Relaxed structures from a DFT study of these cases:
- a 2-atom Ag cluster on α-cristobalite SiO2(101) with 2.4 OSiMe3 and 2.4 OH per nm²
- a single Ag adatom on α-cristobalite SiO2(101) with 2.4 OSiMe3 and 2.4 OH per nm²
- a 3-atom Ag cluster on α-cristobalite SiO2(101) with 2.4 OSiMe3 and 2.4 OH per nm²
- a 4-atom Ag cluster on α-cristobalite SiO2(101) with 2.4 OSiMe3 and 2.4 OH per nm²
- a 5-atom Ag cluster on α-cristobalite SiO2(101) with 2.4 OSiMe3 and 2.4 OH per nm²
- a 6-atom Ag cluster on α-cristobalite SiO2(101) with 2.4 OSiMe3 and 2.4 OH per nm²

They can include metastable forms and reference structures, such as a clean host or a free molecule. Learned potentials proposed many of the starting structures, and made any amorphous part.

A slab (Ag4C12H48O64Si36), relaxed in PBEsol with the first 40 atoms held:
164
Lattice="12.8567 0 0 -2.0524 12.6918 0 0 0 30.6" pbc="T T F"
H 7.08 2.814 2
H 3.353 5.987 2
H -0.375 9.16 2
H 8.755 12.333 2
H 1.73 0.184 2.474
H 10.859 3.357 2.474
H 7.132 6.53 2.474
H 3.405 9.703 2.474
O 5.86 1.102 3.332
O 2.133 4.275 3.332
O 11.262 7.448 3.332
O 7.535 10.621 3.332
Si 6.589 2.542 3.355
Si 2.862 5.715 3.355
Si -0.866 8.888 3.355
Si 8.264 12.061 3.355
Si 2.254 0.294 3.843
O 9.266 0.518 3.774
Si 11.383 3.467 3.843
O 5.539 3.691 3.774
Si 7.656 6.64 3.843
O 1.812 6.864 3.774
Si 3.929 9.813 3.843
O 10.942 10.037 3.774
O 0 2.816 3.898
O 9.129 5.989 3.898
O 5.402 9.162 3.898
O 1.675 12.335 3.898
Si 5.232 0.017 4.345
O 2.383 1.84 4.29
Si 1.505 3.19 4.345
O 11.512 5.013 4.29
Si 10.634 6.363 4.345
O 7.785 8.186 4.29
Si 6.907 9.536 4.345
O 4.058 11.358 4.29
O 7.806 2.577 4.414
O 4.078 5.75 4.414
O 0.351 8.923 4.414
O 9.48 12.096 4.414
Si 1.65 8.07 4.845
Si 9.107 1.718 4.86
O 10.416 2.673 4.882
Si 5.377 4.891 4.859
O 6.689 5.842 4.882
O 2.964 9.015 4.884
Si 10.778 11.233 4.864
O -0.768 12.188 4.882
O 10.685 7 5.841
O 6.995 10.151 5.848
O 5.28 0.616 5.859
O 1.507 3.793 5.867
O 1.391 7.496 6.334
O 8.907 1.133 6.357
O 5.149 4.316 6.357
O 10.558 10.632 6.356
O 9.58 5.061 7.21
O 5.823 8.236 7.193
O 2.009 11.444 7.248
O 0.414 1.91 7.323
Si 10.216 6.551 7.323
Si 6.494 9.708 7.323
Si 4.793 0.198 7.351
Si 1.085 3.384 7.385
O 3.586 6.931 7.675
O 7.323 3.8 7.768
Si 5.814 4.376 7.837
Si 2.104 7.564 7.783
O -0.168 10.046 7.838
O 5.373 10.76 7.831
O 11.05 0.589 7.85
Si 9.547 1.185 7.85
O 3.716 1.275 7.901
O 9.087 7.565 7.893
Si -1.67 10.661 7.855
O -0.008 4.426 8.003
Si 8.823 4.11 8.295
Si 5.056 7.281 8.264
Si 1.328 10.441 8.334
O 6.032 0.192 8.398
Si 12.553 0.903 8.38
O 9.61 2.703 8.426
O 2.362 3.452 8.379
O 5.874 5.891 8.428
O 11.464 6.609 8.357
O 2.205 9.072 8.38
O 7.689 9.719 8.417
O -1.557 12.179 8.422
O 8.634 0.269 8.822
O 4.955 3.451 8.847
O 1.23 6.665 8.799
O 10.276 9.758 8.847
Si 3.607 2.548 8.903
Si -0.115 5.773 8.895
Si 8.949 8.826 8.918
Si 5.268 12.011 8.864
O 4.977 7.962 9.736
O -0.239 1.622 9.84
O 8.864 4.797 9.773
H 8.595 5.73 9.844
H 4.729 8.901 9.809
O 1.369 11.065 9.839
H 0.909 11.91 9.986
H 0.016 8.63 10.318
O 3.384 2.021 10.411
O 8.719 8.235 10.4
O 5.107 11.404 10.353
O -0.296 5.473 10.499
H 12.587 1.01 10.65
H 11.264 8.263 10.977
H 5.842 1.395 11.059
H 2.502 6.857 11.052
H 7.599 1.692 11.247
Ag 11.447 3.462 11.164
C -0.518 8.264 11.208
H 1.208 3.884 11.455
H 4.314 4.815 11.497
C 6.718 1.195 11.695
Si 0.113 6.6 11.739
H 6.242 9.475 11.802
H 5.831 7.748 11.864
Si 5.027 12.071 11.894
Si 3.274 2.609 11.98
H 5.549 3.634 11.991
H 7.6 5.656 12.037
C 1.955 6.695 11.992
Si 8.28 8.057 12.005
H -0.342 9.002 12.009
H 9.383 5.788 12.109
H 7.504 12.119 12.053
C 4.524 3.983 12.189
H 2.761 11.11 12.231
H 0.861 2.353 12.335
C 1.546 3.222 12.269
C 6.501 8.517 12.275
Ag 10.85 12.191 12.308
H 2.364 5.804 12.488
C 8.436 6.243 12.454
H 2.155 7.564 12.643
Ag 11.07 1.293 12.676
H 6.549 1.66 12.68
H 9.455 10.137 12.743
Ag 9.385 3.334 12.768
H 4.045 10.031 12.835
C 3.718 11.083 12.775
C 6.674 11.945 12.765
H 2.736 0.441 12.994
H 4.509 0.692 13.044
H 10.425 8.689 13.116
C 9.399 9.082 13.081
C 3.536 1.189 13.15
H 1.478 3.77 13.223
H 4.487 4.385 13.216
C -0.696 6.016 13.31
H 11.071 6.164 13.312
H 6.862 10.989 13.272
H 6.317 8.605 13.36
H 8.776 0.058 13.523
H -0.509 4.946 13.494
H 8.394 6.157 13.555
H 3.552 11.44 13.803
H 9.004 9.087 14.111
H 3.442 1.548 14.189
H -0.274 6.588 14.156

A slab (Ag4C12H48O64Si36), relaxed in rev-vdW-DF2 with the first 40 atoms held:
164
Lattice="12.8567 0 0 -2.0524 12.6918 0 0 0 30.6" pbc="T T F"
H 7.08 2.814 2
H 3.353 5.987 2
H -0.375 9.16 2
H 8.755 12.333 2
H 1.73 0.184 2.474
H 10.859 3.357 2.474
H 7.132 6.53 2.474
H 3.405 9.703 2.474
O 5.86 1.102 3.332
O 2.133 4.275 3.332
O 11.262 7.448 3.332
O 7.535 10.621 3.332
Si 6.589 2.542 3.355
Si 2.862 5.715 3.355
Si -0.866 8.888 3.355
Si 8.264 12.061 3.355
Si 2.254 0.294 3.843
O 9.266 0.518 3.774
Si 11.383 3.467 3.843
O 5.539 3.691 3.774
Si 7.656 6.64 3.843
O 1.812 6.864 3.774
Si 3.929 9.813 3.843
O 10.942 10.037 3.774
O 0 2.816 3.898
O 9.129 5.989 3.898
O 5.402 9.162 3.898
O 1.675 12.335 3.898
Si 5.232 0.017 4.345
O 2.383 1.84 4.29
Si 1.505 3.19 4.345
O 11.512 5.013 4.29
Si 10.634 6.363 4.345
O 7.785 8.186 4.29
Si 6.907 9.536 4.345
O 4.058 11.358 4.29
O 7.806 2.577 4.414
O 4.078 5.75 4.414
O 0.351 8.923 4.414
O 9.48 12.096 4.414
Si 9.106 1.714 4.865
O 10.417 2.673 4.893
Si 5.377 4.889 4.864
O 6.691 5.843 4.893
Si 1.647 8.067 4.85
O 2.966 9.014 4.893
Si 10.777 11.229 4.871
O -0.767 12.188 4.893
O 10.681 7.01 5.84
O 6.995 10.158 5.849
O 5.269 0.628 5.858
O 1.507 3.815 5.865
O 1.374 7.477 6.333
O 8.901 1.105 6.356
O 5.155 4.29 6.356
O 10.557 10.609 6.359
O 9.573 5.072 7.217
O 5.831 8.229 7.196
O 2.023 11.422 7.246
Si 4.78 0.197 7.349
O 0.403 1.907 7.272
Si 10.208 6.569 7.326
Si 6.481 9.716 7.323
Si 1.07 3.388 7.379
O 3.597 6.886 7.627
O 11.063 0.534 7.833
Si 9.562 1.148 7.843
O 7.341 3.756 7.776
Si 5.83 4.343 7.835
Si 2.115 7.524 7.772
O -0.156 10.008 7.842
O 5.344 10.766 7.81
O 3.678 1.255 7.901
O 9.076 7.59 7.887
Si -1.656 10.641 7.856
O -0.041 4.408 8.014
Si 5.06 7.247 8.243
Si 12.572 0.885 8.338
Si 8.847 4.079 8.289
Si 1.348 10.407 8.331
O 6.026 0.219 8.392
O 9.66 2.679 8.397
O 2.342 3.444 8.39
O 5.904 5.869 8.413
O 11.463 6.627 8.357
O 2.233 9.037 8.371
O 7.674 9.748 8.425
O -1.51 12.174 8.392
O 8.64 0.251 8.827
O 4.952 3.427 8.837
O 1.245 6.62 8.792
Si 3.592 2.534 8.906
Si -0.129 5.766 8.905
Si 8.931 8.844 8.928
O 10.268 9.773 8.866
Si 5.251 12.011 8.856
O 4.936 7.913 9.725
O -0.218 1.626 9.796
O 8.911 4.726 9.791
H 4.567 8.81 9.807
O 1.395 11.031 9.841
H 8.59 5.637 9.914
H 0.879 11.837 10.022
H -0.067 8.64 10.244
O 5.071 11.404 10.344
O 3.398 2.026 10.428
O 8.68 8.246 10.405
O -0.321 5.497 10.514
H -0.151 1.015 10.591
H 5.936 1.483 10.983
H 2.486 6.886 11.021
H 11.205 8.281 10.951
H 7.706 1.674 11.094
Ag 11.286 3.389 11.165
C -0.574 8.304 11.158
H 4.325 4.934 11.309
H 1.241 3.95 11.413
C 6.817 1.26 11.6
Si 0.087 6.656 11.727
H 6.126 9.389 11.714
H 5.592 3.797 11.818
H 5.769 7.666 11.922
H -0.388 9.071 11.928
Si 5.013 12.116 11.87
Si 3.337 2.728 11.959
C 4.57 4.141 12.033
H 7.58 5.627 12.022
C 1.938 6.801 11.968
Si 8.212 8.05 12.007
H 7.488 11.963 12.043
H 9.347 5.794 12.149
C 1.595 3.315 12.236
H 2.683 11.311 12.231
Ag -1.716 12.024 12.182
H 0.934 2.435 12.309
C 6.417 8.483 12.259
H 2.362 5.967 12.541
C 8.389 6.237 12.452
H 2.125 7.727 12.538
H 6.719 1.791 12.559
Ag 11.408 1.168 12.762
H 3.895 10.149 12.822
H 9.353 10.138 12.759
C 3.64 11.22 12.765
C 6.649 11.9 12.757
H 4.564 4.594 13.038
H 2.992 0.559 13.08
H 10.339 8.712 13.141
C 9.309 9.09 13.1
C 3.669 1.415 13.241
Ag 9.576 3.103 13.157
H 1.508 3.873 13.181
H 4.7 1.047 13.253
C -0.697 6.121 13.334
H 11.064 6.16 13.314
H 6.234 8.648 13.333
H 6.74 10.955 13.305
H 8.829 0.032 13.479
H 8.315 6.148 13.55
H -0.404 5.102 13.626
H 3.504 11.587 13.794
H -0.352 6.811 14.123
H 8.912 9.092 14.129
H 3.44 1.825 14.238

A slab (Ag5C12H48O64Si36, net moment 1 μB), relaxed in r2SCAN+rVV10 with the first 40 atoms held:
165
Lattice="12.8567 0 0 -2.0524 12.6918 0 0 0 30.6" pbc="T T F"
H 7.08 2.814 2
H 3.353 5.987 2
H -0.375 9.16 2
H 8.755 12.333 2
H 1.73 0.184 2.474
H 10.859 3.357 2.474
H 7.132 6.53 2.474
H 3.405 9.703 2.474
O 5.86 1.102 3.332
O 2.133 4.275 3.332
O 11.262 7.448 3.332
O 7.535 10.621 3.332
Si 6.589 2.542 3.355
Si 2.862 5.715 3.355
Si -0.866 8.888 3.355
Si 8.264 12.061 3.355
Si 2.254 0.294 3.843
O 9.266 0.518 3.774
Si 11.383 3.467 3.843
O 5.539 3.691 3.774
Si 7.656 6.64 3.843
O 1.812 6.864 3.774
Si 3.929 9.813 3.843
O 10.942 10.037 3.774
O 0 2.816 3.898
O 9.129 5.989 3.898
O 5.402 9.162 3.898
O 1.675 12.335 3.898
Si 5.232 0.017 4.345
O 2.383 1.84 4.29
Si 1.505 3.19 4.345
O 11.512 5.013 4.29
Si 10.634 6.363 4.345
O 7.785 8.186 4.29
Si 6.907 9.536 4.345
O 4.058 11.358 4.29
O 7.806 2.577 4.414
O 4.078 5.75 4.414
O 0.351 8.923 4.414
O 9.48 12.096 4.414
Si 9.103 1.723 4.834
Si 5.377 4.892 4.847
Si 1.647 8.068 4.842
O 10.411 2.671 4.867
O 6.681 5.846 4.866
O 2.957 9.015 4.867
Si 10.778 11.235 4.854
O -0.774 12.191 4.866
O 5.278 0.641 5.832
O 1.53 3.804 5.848
O 10.687 6.998 5.83
O 6.92 10.151 5.849
O 8.877 1.12 6.307
O 5.192 4.292 6.334
O 1.425 7.484 6.327
O 10.59 10.638 6.343
O 9.623 5.068 7.22
O 2.153 11.4 7.246
Si 4.852 0.189 7.319
O 0.504 1.887 7.298
Si 10.261 6.551 7.321
O 5.88 8.231 7.283
Si 1.135 3.372 7.356
Si 6.514 9.717 7.354
O 11.111 0.571 7.616
Si 9.617 1.161 7.736
O 7.389 3.775 7.748
O 3.634 6.927 7.655
Si 5.872 4.32 7.801
Si 2.139 7.521 7.773
O -0.091 10.104 7.77
Si -1.603 10.667 7.821
O 3.735 1.204 7.888
O 9.15 7.569 7.895
O 0.036 4.383 7.977
O 5.416 10.726 7.988
O 6.138 0.258 8.289
Si 12.557 0.878 8.278
O 9.714 2.672 8.311
O 2.429 3.431 8.321
Si 8.895 4.064 8.263
O 11.544 6.598 8.299
Si 5.096 7.222 8.277
O 7.797 9.766 8.329
Si 1.405 10.419 8.301
O 5.908 5.83 8.394
O 2.221 9.024 8.373
O -1.541 12.18 8.399
O 8.755 0.248 8.737
Si 3.647 2.503 8.846
O 5.013 3.366 8.774
O 1.288 6.597 8.777
O 10.373 9.741 8.806
Si -0.073 5.731 8.868
Si 9.02 8.858 8.871
Si 5.332 12.093 8.857
O 12.428 1.478 9.779
O 8.958 4.657 9.77
O 5.014 7.82 9.783
O 1.431 11.048 9.797
H 12.033 2.349 9.888
H 4.619 8.689 9.905
H 1.074 11.932 9.93
H 8.405 5.41 9.997
O 3.395 1.989 10.35
O -0.295 5.36 10.418
O 8.755 8.356 10.365
O 5.131 11.791 10.423
H 7.677 2.242 10.593
H -0.011 8.422 10.666
H 5.984 1.86 10.914
H 3.567 5.043 10.901
H 11.113 8.139 10.86
H 6.704 6.136 11.019
H 6.445 9.959 11.144
H 9.895 0.472 11.265
C 6.991 1.813 11.33
C -0.776 8.032 11.346
H 0.822 3.51 11.433
H 5.063 4.257 11.424
Si 7.509 0.071 11.743
C 4.01 4.407 11.674
Si 3.159 2.756 11.816
Si -0.367 6.28 11.805
Si 7.979 8.109 11.812
C 7.339 6.362 11.881
H 0.895 1.847 12.013
H 8.109 5.596 11.99
H 2.068 6.752 11.993
C 6.551 9.285 11.994
C 9.331 0.101 12.125
C 1.331 2.842 12.128
H 5.616 8.734 12.113
H 7.03 2.46 12.212
H -0.773 8.675 12.229
H 10.285 5.357 12.426
H 7.688 11.821 12.399
H 3.979 4.96 12.621
C 1.298 6.358 12.661
H 6.695 6.274 12.764
C 11.268 5.405 12.899
H 6.693 9.89 12.892
H 3.421 11.905 12.865
H 9.517 0.787 12.957
H 1.619 5.389 13.046
H 4.99 1.68 13.133
H 1.128 3.181 13.148
H 11.605 4.377 13.058
H 9.57 9.465 13.126
C 4.471 12.014 13.14
H 3.514 0.706 13.153
C 3.904 1.728 13.174
H 10.023 7.759 13.207
C 9.18 8.446 13.19
H 4.872 11.011 13.342
H 1.181 7.058 13.499
H 11.16 5.878 13.877
H 3.624 2.162 14.139
H 8.651 8.349 14.145
H 4.532 12.599 14.059
Ag 3.471 6.658 14.557
Ag 4.361 9.172 14.739
Ag 5.151 4.6 15.177
Ag 5.989 7.177 15.366
Ag 7.73 5.191 15.556

A slab (Ag5C12H48O64Si36, net moment 1 μB), relaxed in r2SCAN+rVV10 with the first 40 atoms held:
165
Lattice="12.8567 0 0 -2.0524 12.6918 0 0 0 30.6" pbc="T T F"
H 7.08 2.814 2
H 3.353 5.987 2
H -0.375 9.16 2
H 8.755 12.333 2
H 1.73 0.184 2.474
H 10.859 3.357 2.474
H 7.132 6.53 2.474
H 3.405 9.703 2.474
O 5.86 1.102 3.332
O 2.133 4.275 3.332
O 11.262 7.448 3.332
O 7.535 10.621 3.332
Si 6.589 2.542 3.355
Si 2.862 5.715 3.355
Si -0.866 8.888 3.355
Si 8.264 12.061 3.355
Si 2.254 0.294 3.843
O 9.266 0.518 3.774
Si 11.383 3.467 3.843
O 5.539 3.691 3.774
Si 7.656 6.64 3.843
O 1.812 6.864 3.774
Si 3.929 9.813 3.843
O 10.942 10.037 3.774
O 0 2.816 3.898
O 9.129 5.989 3.898
O 5.402 9.162 3.898
O 1.675 12.335 3.898
Si 5.232 0.017 4.345
O 2.383 1.84 4.29
Si 1.505 3.19 4.345
O 11.512 5.013 4.29
Si 10.634 6.363 4.345
O 7.785 8.186 4.29
Si 6.907 9.536 4.345
O 4.058 11.358 4.29
O 7.806 2.577 4.414
O 4.078 5.75 4.414
O 0.351 8.923 4.414
O 9.48 12.096 4.414
Si 9.102 1.722 4.834
Si 5.377 4.891 4.848
Si 1.649 8.068 4.843
O 10.412 2.668 4.867
O 6.681 5.845 4.867
O 2.957 9.017 4.866
Si 10.778 11.234 4.855
O -0.775 12.191 4.868
O 5.278 0.652 5.831
O 1.541 3.801 5.849
O 10.675 6.997 5.832
O 6.928 10.149 5.847
O 8.866 1.12 6.306
O 5.181 4.292 6.333
O 1.438 7.495 6.335
O 10.591 10.632 6.343
O 9.639 5.053 7.225
O 2.17 11.387 7.209
Si 4.871 0.177 7.316
O 0.52 1.877 7.298
Si 10.269 6.541 7.328
O 5.915 8.207 7.278
Si 6.533 9.699 7.35
Si 1.156 3.363 7.356
O 11.104 0.582 7.599
Si 9.601 1.153 7.737
O 7.391 3.769 7.714
O 3.647 6.954 7.676
Si 5.874 4.309 7.795
Si 2.144 7.522 7.786
O -0.091 10.114 7.78
Si -1.612 10.656 7.826
O 3.748 1.161 7.932
O 9.16 7.545 7.931
O 0.048 4.359 7.978
O 5.418 10.692 7.975
Si 12.55 0.872 8.25
O 6.153 0.223 8.289
O 9.696 2.656 8.328
O 2.45 3.405 8.318
Si 8.887 4.056 8.257
O 11.567 6.584 8.283
Si 5.121 7.219 8.288
O 7.817 9.762 8.319
Si 1.413 10.429 8.274
O 5.908 5.812 8.399
O 2.198 9.024 8.404
O -1.563 12.173 8.398
O 8.764 0.211 8.73
O 5.032 3.34 8.767
O 1.301 6.573 8.769
O 10.38 9.723 8.811
Si 3.665 2.485 8.868
Si -0.063 5.71 8.869
Si 9.02 8.846 8.893
Si 5.344 12.049 8.859
O 1.45 11.151 9.745
O 12.415 1.454 9.774
O 8.926 4.648 9.763
O 5.072 7.812 9.795
H 1.309 12.107 9.767
H 12.056 2.336 9.921
H 4.701 8.687 9.946
H 8.406 5.428 9.978
O 3.418 1.996 10.376
O -0.287 5.332 10.412
O 8.724 8.367 10.385
O 5.148 11.718 10.416
H -0.116 8.413 10.478
H 7.734 2.157 10.613
H 11.053 8.03 10.833
H 6.04 1.781 10.943
H 3.85 5.006 11.039
H 9.91 0.35 11.202
C -0.795 8.01 11.238
H 6.828 6.075 11.292
H 6.393 9.882 11.32
C 7.051 1.725 11.35
H 0.951 3.585 11.41
H 5.27 4.1 11.569
H 2.19 6.845 11.557
Ag 10.763 12.502 11.591
C 4.225 4.319 11.803
Si -0.217 6.325 11.764
Ag 0.101 10.974 11.838
Si 5.491 12.665 11.759
Si 3.248 2.732 11.875
Si 8.069 8.131 11.895
H 8.394 5.634 12.028
C 7.567 6.344 12.055
H -0.769 8.689 12.099
C 6.551 9.179 12.137
C 7.331 12.661 12.082
H 0.947 2.002 12.221
H 7.095 2.363 12.237
C 1.436 2.984 12.18
H 5.658 8.557 12.219
H 7.739 11.678 12.32
C 1.528 6.535 12.369
H 10.532 5.426 12.684
H 4.2 4.848 12.758
H 1.947 5.643 12.831
H 9.62 0.633 12.919
H 3.445 11.873 12.883
C 11.561 5.513 13.037
H 7.068 6.215 13.02
H 9.736 9.59 12.987
H 3.447 0.608 13.115
H 1.273 3.463 13.149
H 1.534 7.339 13.115
H 6.645 9.755 13.059
H 4.981 1.496 13.165
C 3.898 1.603 13.191
H 11.924 4.505 13.249
H 10.166 7.896 13.233
C 9.329 8.59 13.179
C 4.502 11.943 13.154
H 4.841 10.936 13.396
H 11.555 6.071 13.977
Ag -1.432 11.527 13.956
H 4.575 12.55 14.06
H 3.624 2.001 14.172
H 8.852 8.612 14.163
Ag 0.974 10.286 14.328
Ag -0.677 10.754 16.371

A slab (Ag5C12H48O64Si36, net moment 1 μB), relaxed in r2SCAN+rVV10 with the first 40 atoms held:
165
Lattice="12.8567 0 0 -2.0524 12.6918 0 0 0 30.6" pbc="T T F"
H 7.08 2.814 2
H 3.353 5.987 2
H -0.375 9.16 2
H 8.755 12.333 2
H 1.73 0.184 2.474
H 10.859 3.357 2.474
H 7.132 6.53 2.474
H 3.405 9.703 2.474
O 5.86 1.102 3.332
O 2.133 4.275 3.332
O 11.262 7.448 3.332
O 7.535 10.621 3.332
Si 6.589 2.542 3.355
Si 2.862 5.715 3.355
Si -0.866 8.888 3.355
Si 8.264 12.061 3.355
Si 2.254 0.294 3.843
O 9.266 0.518 3.774
Si 11.383 3.467 3.843
O 5.539 3.691 3.774
Si 7.656 6.64 3.843
O 1.812 6.864 3.774
Si 3.929 9.813 3.843
O 10.942 10.037 3.774
O 0 2.816 3.898
O 9.129 5.989 3.898
O 5.402 9.162 3.898
O 1.675 12.335 3.898
Si 5.232 0.017 4.345
O 2.383 1.84 4.29
Si 1.505 3.19 4.345
O 11.512 5.013 4.29
Si 10.634 6.363 4.345
O 7.785 8.186 4.29
Si 6.907 9.536 4.345
O 4.058 11.358 4.29
O 7.806 2.577 4.414
O 4.078 5.75 4.414
O 0.351 8.923 4.414
O 9.48 12.096 4.414
Si 9.108 1.727 4.831
Si 5.374 4.891 4.846
Si 1.649 8.063 4.842
Si 10.775 11.235 4.849
O 10.413 2.674 4.865
O 6.682 5.841 4.866
O 2.954 9.015 4.866
O -0.774 12.187 4.868
O 5.292 0.659 5.83
O 1.556 3.805 5.841
O 10.692 6.987 5.839
O 6.89 10.135 5.861
O 8.92 1.132 6.311
O 5.153 4.288 6.325
O 1.442 7.437 6.312
O 10.539 10.643 6.332
O 2.054 11.412 7.063
O 0.446 1.885 7.225
O 9.526 5.077 7.163
Si 4.78 0.18 7.286
Si 1.104 3.363 7.323
Si 10.211 6.538 7.315
O 5.834 8.22 7.289
Si 6.469 9.705 7.37
O 7.323 3.729 7.735
O -0.146 10.061 7.708
O 11.075 0.598 7.785
O 3.679 1.22 7.845
Si 9.582 1.204 7.774
Si 5.817 4.314 7.796
O 3.589 6.888 7.781
Si 2.099 7.503 7.786
Si -1.644 10.649 7.801
O -0.006 4.388 7.89
O 9.115 7.579 7.878
O 5.392 10.731 8.017
Si 1.365 10.423 8.147
Si 8.816 4.093 8.235
O 6.008 0.173 8.333
Si 12.582 0.889 8.276
O 9.661 2.718 8.341
Si 5.075 7.225 8.323
O 2.188 9.043 8.276
O 7.756 9.759 8.344
O 2.346 3.398 8.35
O 5.9 5.824 8.374
O 11.445 6.523 8.354
O -1.541 12.17 8.366
O 8.645 0.306 8.713
Si 3.592 2.487 8.845
O 4.941 3.377 8.773
O 1.182 6.623 8.773
O 10.334 9.745 8.804
Si -0.127 5.679 8.859
Si 8.983 8.853 8.872
Si 5.265 12.096 8.871
O 1.395 11.263 9.535
O 8.84 4.764 9.713
O -0.168 1.482 9.788
O 5.113 7.934 9.769
H 8.293 5.543 9.86
H 12.459 2.4 9.968
H 7.637 2.362 10.209
H 1.738 10.819 10.349
O 3.347 1.98 10.358
O -0.287 5.163 10.377
H 4.334 7.943 10.371
O 8.73 8.333 10.367
O 5.165 11.917 10.492
H 10.963 7.887 10.835
H -0.142 8.097 10.77
H 3.247 5.048 10.949
H 8.082 12.144 10.942
Ag -0.351 12.408 10.929
H 10.147 1.205 11.037
H 6.124 1.958 11.01
H 6.546 6.252 10.969
C 7.207 2.003 11.143
H 6.139 9.693 11.08
H 4.863 4.451 11.349
C -0.97 7.721 11.386
C 9.76 0.303 11.515
Si 7.892 0.334 11.593
H 0.775 3.316 11.706
C 3.821 4.465 11.678
Ag 2.42 8.341 11.74
Si -0.645 5.941 11.816
Si 7.926 8.148 11.808
Ag 3.491 10.72 11.812
Si 3.183 2.727 11.852
H 7.43 2.75 11.91
H 9.948 4.941 11.87
C 7.129 6.465 11.867
H 7.851 5.663 12.034
C 6.688 9.512 12.002
H 0.988 1.631 12.227
C 1.384 2.651 12.321
H -0.996 8.352 12.279
H 7.196 10.431 12.299
H 10.199 0.246 12.515
C 10.804 4.969 12.545
H 1.73 6.178 12.51
H 3.781 5.002 12.628
Ag 0.93 10.633 12.56
Ag -1.765 11.029 12.643
H 11.141 3.938 12.691
H 6.423 6.444 12.702
H 5.962 9.253 12.78
H 4.011 0.697 12.992
C 0.783 5.934 13.011
C 4.155 1.777 13.12
H 5.223 1.989 13.079
C 9.116 8.295 13.233
H 9.65 9.259 13.201
H 9.861 7.504 13.272
C 5.28 12.543 13.306
H 1.258 2.933 13.368
H 4.193 12.496 13.422
H 0.918 4.995 13.544
H 10.485 5.347 13.518
H 5.706 11.597 13.642
H 0.606 6.718 13.755
H 7.685 0.627 13.996
H 3.799 2.038 14.12
H 8.547 8.273 14.167
